Calculated properties

DFT-PBEsol predicts that N diffusion along the coincidence interface of Cu(111) with N-terminated TiN(111) (4:3 supercell match, relative rotation 30°, with the strain (-2.4% and -2.4%) applied to TiN) (remark: the same calculation in r2SCAN missed its lab check; an idealized interface) has a [-101] diffusion activation energy, migration plus any defect formation of 1.03 eV, a [1-21] diffusion activation energy, migration plus any defect formation of 1.03 eV, an activation energy in the easiest direction minus the bulk value of -0.05 eV and an activation energy in the easiest direction minus the bulk value, plus the segregation energy of -0.10 eV.